First-principles data

HSE predicts that SrPO3F(001) surface (P21/c, monoclinic) (film 10.3 angstroms in thickness) has a calculated E_gap of 6.59 eV.

GGA-PBEsol gives a Ni_{i}^× center in Ca2Pd3NiAs4 (P-4m2, tetragonal) (30-atom supercell) a DOS near EF (about ±0.4 eV) of 0.490 states/eV per atom.

r²SCAN gives La2GaSi3 (Fmmm, orthorhombic) a lattice parameter a of 8.283 Å, a b of 8.892 Å and a unit-cell parameter c of 14.40 Å.

r²SCAN predicts that Ag substituting for Zn in Mg4Zn3O7 (R3) (1 in 6) has a lattice parameter a of 7.985 Å, a unit-cell parameter c of 7.386 Å, an average distance from the dopant site to its 6 nearest neighbors of 2.258 Å and a relative change in volume per atom of 2.455 %.